## Pd solute atom at the [001] symmetric tilt Σ5 (310) grain boundary in face-centred cubic Ir, solute on the Ir site 2.3 Å away from the interface plane, boundary area of 0.94 nm² per solute atom
DFT-r2SCAN results
remark: this method missed its lab check
segregation energy from a substitutional site in bulk Ir (negative if bound): 0.00 eV